| Compound | Space group | Method | Compound formation energy per strontium atom in the random phase approximation [eV] |
|---|---|---|---|
| tetragonal Sr2Sb | I4/mmm, tetragonal | derived from the RPA on formation and cohesion (on PBEsol's orbitals) | -1.47 |